First-principles data

Hg$_{2}$CdSeTe$_{2}$ (space group No. 156), +5.4% [1$\bar{1}$00]/[11$\bar{2}$0] shear strain / Stillinger-Weber (force field) / energy relative to the unstrained cell 5.499 meV/atom / shear stress 1.009 GPa
ordered Hf$_{0.25}$Ti$_{0.75}$Si (space group No. 6), biaxially strained by +2% in the (001) plane / SevenNet-0 (machine-learned potential) / energy relative to the unstrained cell 7.892 meV/atom / mean in-plane stress, positive in tension 4.034 GPa
W$_{2}$Ta$_{2}$CN (space group No. 10), +0.75% [100] uniaxial strain / MACE-MPA-0 (machine-learned potential) / energy relative to the unstrained cell 0.684 meV/atom / uniaxial stress, positive in tension 2.304 GPa
Ti$_{5}$CN$_{4}$ (space group No. 87), biaxially strained by -0.8% in the (001) plane / GFN1-xTB (tight binding) / energy relative to the unstrained cell 1.347 meV/atom / mean in-plane stress, positive in tension -3.332 GPa
Si2GeSn (space group Pmm2), +3% biaxial strain in the (001) plane / DFT-LDA / energy relative to the unstrained cell 15.29 meV/atom / mean in-plane stress, positive in tension 3.410 GPa
tetragonal SrHfO3 (space group I4/mcm), -1.5% biaxial strain in the (001) plane / DFT (PBEsol) / energy relative to the unstrained cell 5.999 meV/atom / mean in-plane stress, positive in tension -4.880 GPa
B1 VC, biaxially strained by -1.6% in the (001) plane / PET-MAD-S 1.6 (machine-learned potential) / energy relative to the unstrained cell 9.678 meV/atom / mean in-plane stress, positive in tension -11.34 GPa
ordered Sn$_{0.25}$Ge$_{0.75}$Se (space group No. 12), +1% biaxial (001) strain at constant perpendicular cell length / r2SCAN meta-GGA / energy relative to the unstrained cell 1.693 meV/atom / mean in-plane stress, positive in tension 1.254 GPa
Ti$_{2}$BaO$_{5}$ (space group No. 5), biaxially strained by -1.2% in the (100) plane / PET-OMat-S+D3(BJ) (machine-learned potential) / energy relative to the unstrained cell 2.624 meV/atom / mean in-plane stress, positive in tension -2.799 GPa
ordered Al$_{0.25}$Ga$_{0.75}$P (space group No. 215), biaxially strained by -1.5% in the (001) plane / DFT (PBEsol) / energy relative to the unstrained cell 4.183 meV/atom / mean in-plane stress, positive in tension -2.164 GPa
Ge3Si3N8 (space group C2), -1.5% uniaxial strain along [001] / DFT (PBEsol) / energy relative to the unstrained cell 1.459 meV/atom / uniaxial stress, positive in tension -2.778 GPa
GaAgNi$_{8}$Zr$_{2}$ (space group No. 160), -3% biaxial (0001) strain at constant perpendicular cell length / SevenNet-l3i5 (machine-learned potential) / energy relative to the unstrained cell 35.82 meV/atom / mean in-plane stress, positive in tension -15.80 GPa
berlinite (AlPO4) (space group P3121), -0.8% biaxial strain in the (0001) plane / CHGNet 0.3.0+D3(BJ) (machine-learned potential) / energy relative to the unstrained cell 0.195 meV/atom / mean in-plane stress, positive in tension -0.362 GPa
MoSSe, two-dimensional crystal, uniaxial Δa/a$_{0}$ = +3.6% at fixed transverse dimensions, with a the shortest lattice vector / Stillinger-Weber (force field) / energy relative to the unstrained cell 11.66 meV/atom / uniaxial stress, positive in tension 3.345 N/m
roquesite (InCuS$_{2}$), biaxially strained by -3% in the (100) plane / DFT (PBE) / energy relative to the unstrained cell 9.235 meV/atom / mean in-plane stress, positive in tension -2.223 GPa
cubic diamond (C), +3.6% [110]/[001] shear strain / PET-OMat-S (machine-learned potential) / energy relative to the unstrained cell 12.68 meV/atom / shear stress 19.80 GPa
Ga (space group I-43d), +3% uniaxial strain along [110] / DFT (PBE) (remark: doubtful) / energy relative to the unstrained cell 1.799 meV/atom
In3GaSe3S (space group P3m1), +2.25% shear strain between [1-100] and [0001] / PET-OMAD-S+D3(BJ) (machine-learned potential) / energy relative to the unstrained cell 0.559 meV/atom / shear stress 0.304 GPa
ZnS (space group P63mc), -1% biaxial strain in the (0001) plane / PET-OMat-S (machine-learned potential) / energy relative to the unstrained cell 1.893 meV/atom / mean in-plane stress, positive in tension -1.522 GPa
Sb2S3 (space group R-3m), -0.75% biaxial strain in the (0001) plane / DFT-LDA / energy relative to the unstrained cell 0.903 meV/atom / mean in-plane stress, positive in tension -0.850 GPa
NiLiP$_{2}$O$_{7}$ (space group No. 5), biaxially strained by +0.8% in the (100) plane / SevenNet-0 (machine-learned potential) / energy relative to the unstrained cell 0.520 meV/atom / mean in-plane stress, positive in tension 0.954 GPa
PdNi2 (space group Immm), -0.75% uniaxial strain along [001] / MACE-MPA-0 (machine-learned potential) / energy relative to the unstrained cell 0.337 meV/atom / uniaxial stress, positive in tension -1.184 GPa
quartz-type GeO$_{2}$, biaxially strained by -0.75% in the (11$\bar{2}$0) plane / CHGNet 0.3.0 (machine-learned potential) / energy relative to the unstrained cell 0.326 meV/atom / mean in-plane stress, positive in tension -0.476 GPa
Sc$_{2}$Ge$_{2}$Se$_{2}$S$_{3}$ (space group No. 156), +1% biaxial (0001) strain at constant perpendicular cell length / rVV10 / energy relative to the unstrained cell 1.730 meV/atom / mean in-plane stress, positive in tension 1.284 GPa